Formula  Space group  Functional  Theoretical band gap [eV]
Li2Mg[B6O7(OH)6]2·2H2O  P-1  DFT-HSE06  7.96
cubic Al1 Rh1 Ti1 V1  F-43m, cubic  DFT-r2SCAN  0.44
Ti2Rh2SbAs  Pm  DFT-HSE06  1.50
rhombohedral Pt1 Ru1  R-3m, rhombohedral  DFT-r2SCAN  0.00
tetragonal Bi2 O2 Te1  I4/mmm, tetragonal  GW (G0W0 from HSE06)  0.54
orthorhombic Ag1 Ca1 Te3 Y1  Cmcm, orthorhombic  DFT-HSE06  1.33
monoclinic Ag1 Ca1 F6 Pd1  C2/c, monoclinic  DFT-r2SCAN  0.47
monoclinic Ca1 In1 O5 Ta1  C2/c, monoclinic  DFT-HSE06  4.31
triclinic C16H17NO5  P-1, triclinic  DFT-HSE06  3.53
C15H19NO2S  P-1  DFT-HSE06  2.54
rhombohedral Ag2 Al7 Ca2 Sr1  R-3m, rhombohedral  DFT-r2SCAN  0.00
orthorhombic ordered Sr0.5Ca1.5Ge  Pmc21, orthorhombic  DFT-HSE06  0.82